{"compound": "CaPd2Zn2", "space_group": "No. 127", "method": "vdW-DF-cx", "electronic DOS in a window of about ±0.4 eV centered on the Fermi energy [states/eV per atom]": 0.340}
{"compound": "Nb8RuAl3C4", "space_group": "No. 44", "method": "rMS-RPBEl", "electronic DOS in a window of about ±0.4 eV centered on the Fermi energy [states/eV per atom]": 0.401}
{"compound": "Ti2NAs", "space_group": "No. 194", "method": "mBEEF", "electronic DOS in a window of about ±0.4 eV centered on the Fermi energy [states/eV per atom]": 0.364}
{"compound": "BaAg12", "space_group": "No. 12", "method": "rev-vdW-DF2", "remark": "doubtful", "electronic DOS in a window of about ±0.4 eV centered on the Fermi energy [states/eV per atom]": 0.276}
{"compound": "V5B6", "space_group": "Cmmm", "system": "Mn substituting for V (site 2 of 3), 1 in 20", "method": "DFT (r2SCAN)", "electronic DOS in a window of about ±0.4 eV centered on the Fermi energy [states/eV per atom]": 0.362, "spin polarisation near the Fermi level [%]": 4.42, "net spin magnetization integrated over the cell [μ_B]": 2.571, "largest atomic spin magnetic moment [μ_B]": 2.394}
{"compound": "ordered Hf1.5Zr0.5Co", "space_group": "No. 26", "method": "HISS", "electronic DOS in a window of about ±0.4 eV centered on the Fermi energy [states/eV per atom]": 0.491}
{"compound": "AuCu5Zn2", "space_group": "No. 55", "method": "rMS-RPBEl", "electronic DOS in a window of about ±0.4 eV centered on the Fermi energy [states/eV per atom]": 0.288}
{"compound": "CaLaFe2O6", "space_group": "No. 155", "system": "neutral vacant iron site, 40-atom supercell", "method": "r2SCAN+rVV10", "remark": "doubtful", "electronic DOS in a window of about ±0.4 eV centered on the Fermi energy [states/eV per atom]": 0.142, "spin polarisation near the Fermi level [%]": 16.39}
{"compound": "TaRhCu2", "space_group": "No. 119", "system": "neutral rhodium-on-tantalum antisite, 36-atom supercell", "method": "hybrid DFT (HSE06)", "electronic DOS in a window of about ±0.4 eV centered on the Fermi energy [states/eV per atom]": 0.331}
{"compound": "Sc3Co2Al4", "space_group": "No. 174", "system": "tin incorporated on the aluminum sublattice (8-fold site), substitution level 1/12", "method": "DFT (r2SCAN)", "remark": "doubtful", "electronic DOS in a window of about ±0.4 eV centered on the Fermi energy [states/eV per atom]": 0.474, "spin polarisation near the Fermi level [%]": -12.17, "net spin magnetization integrated over the cell [μ_B]": 0.508, "largest atomic spin magnetic moment [μ_B]": 0.921}
{"compound": "Pd5Ge", "space_group": "C2/m", "method": "DFT (r2SCAN)", "electronic DOS in a window of about ±0.4 eV centered on the Fermi energy [states/eV per atom]": 0.642}
{"compound": "Ca3GaO", "space_group": "No. 221", "method": "hybrid DFT (HSE06)", "electronic DOS in a window of about ±0.4 eV centered on the Fermi energy [states/eV per atom]": 0.458}
{"compound": "YScCSe", "space_group": "No. 186", "system": "neutral vacant selenium site, 32-atom supercell", "method": "DFT (PBEsol)", "electronic DOS in a window of about ±0.4 eV centered on the Fermi energy [states/eV per atom]": 0.268}
{"compound": "V7Al", "space_group": "No. 166", "system": "gallium incorporated on the aluminum sublattice, substitution level 1/4", "method": "DFT (r2SCAN)", "electronic DOS in a window of about ±0.4 eV centered on the Fermi energy [states/eV per atom]": 1.240}
{"compound": "AgAu2I4", "space_group": "No. 5", "method": "DFT (r2SCAN)", "electronic DOS in a window of about ±0.4 eV centered on the Fermi energy [states/eV per atom]": 0.666}
{"compound": "Ni8InAu3Zn4", "space_group": "No. 71", "method": "EV93", "electronic DOS in a window of about ±0.4 eV centered on the Fermi energy [states/eV per atom]": 0.677}